r2SCAN+rVV10 gives O3 on aminated monoclinic HfO2(001) bearing 3.8 nm⁻² bridging NH2 and 3.8 nm⁻² bridging OH (coverage 0.95 per nm², intact) (remark: the surface is metastable, as it has a lower form; at best metastable, as a reacted form is lower in r2SCAN+rVV10; a bond of the surface opens) a shortest bond from adsorbate O to surface Hf of 2.12 Å, a shortest bond from adsorbate O to surface N of 1.44 Å, a d_min(H···O) for N-H···O hydrogen bonds donated by the surface of 2.23 Å and a largest O-O bond length change upon adsorption of 0.179 Å.